At the PBEsol level, Ni2In3 [P-3m1] (at 9 GPa) shows a volumetric change of -6.625 %.

According to PBEsol, tetragonal HoOs2Sn2 [I4/mmm] (under 1 GPa pressure) has a volumetric change of -0.826 %.

According to PBE+D3(BJ), trigonal Te [P3221] (at 1.5 GPa) has a volumetric change of -3.796 %.

At the rev-vdW-DF2 level, GeVCSn [R3m] (at 8 GPa) shows a volumetric change of -9.501 %.

At the PBEsol level, rutile GeO2 [P42/mnm] (at 2.5 GPa) shows a volumetric change of -1.070 %.

At the PBE+D3(BJ) level, trigonal In2GaSeS3 [P3m1] (under 3 GPa pressure) shows a volumetric change of -6.541 %.

According to PBEsol, tetragonal ScGa2AlO6 [P4/mmm] (under 6 GPa pressure) has a volumetric change of -4.300 %.

According to PBE, PbCdH4 [P4/mmm] (at 4 GPa) has a volumetric change of -6.698 %.

At the PBE level, trigonal CdZnSSe [P3m1] (under 1 GPa pressure) shows a volumetric change of -1.768 %.

According to r²SCAN, tetragonal ThBi2 [P4/nmm] (under 4 GPa pressure) has a volumetric change of -5.155 %.

According to r²SCAN, tetragonal ordered Zr0.75Hf0.25O2 [P4/mmm] (under 6 GPa pressure) has a volumetric change of -2.179 %.

According to LDA, wurtzite BP [P63mc] (at 2.5 GPa) has a volumetric change of -1.367 %.

At the PBE level, tetragonal Ti2PN [P4/mmm] (under 3 GPa pressure) shows a volumetric change of -1.659 %.

According to PBEsol, rhombohedral SrSc2NbO6 [R32] (under 1.5 GPa pressure) has a volumetric change of -1.231 %.

At the PBE level, rhombohedral CsPt2Se3 [R-3m] (under 2 GPa pressure) shows a volumetric change of -7.356 %.

According to r²SCAN, K3NaCr2O8 [P-3m1] (at 1.5 GPa) has a volumetric change of -3.824 %.

At the PBEsol level, rhombohedral Fe2PBr [R-3m] (under 9 GPa pressure) shows a volumetric change of -6.394 %.

According to PBE, tetragonal ordered Zr0.25Ti0.75O2 [P-4m2] (under 12 GPa pressure) has a volumetric change of -6.173 %.

At the PBE level, tetragonal Cd3Cu3P4 [P-42m] (under 4 GPa pressure) shows a volumetric change of -4.888 %.

According to PBE+D3(BJ), hexagonal MoReTe4 [P-6m2] (under 1.5 GPa pressure) has a volumetric change of -3.645 %.

According to PBE, Sr2TiSnO6 [I4/m] (at 2 GPa) has a volumetric change of -1.271 %.

At the rev-vdW-DF2 level, rhombohedral GeGa2S4 [R-3m] (under 2 GPa pressure) shows a volumetric change of -3.982 %.

According to LDA, tetragonal NaBr2F [P4/mmm] (under 0.5 GPa pressure) has a volumetric change of -1.648 %.

According to PBE, SrCaTi2O6 [P4/mmm] (at 7.5 GPa) has a volumetric change of -3.905 %.